Simulation summary

Task: estimate the evGW@r²SCAN result for Ga2Al2P3Sb in R3m (+6.75% [0001]/[1-100] shear strain).
Answer: theoretical lowest direct bandgap 1.335 eV